r2SCAN+rVV10 gives the Pb_Ge defect (site 2 of 2) in rhombohedral Ge2Si5C5Sn2 (R3m, no. 160) (1 in 6) a density of states within about 0.4 eV of the Fermi level of 0.142 states/eV per atom.